{"compound": "ordered Sn0.25Si0.75", "space_group": "#8", "method": "OFR2", "remark": "doubtful: it includes the strain energy of another functional's geometry", "alloy formation energy referenced to the Cmcm phases of silicon and tin [meV per atom]": 93.54}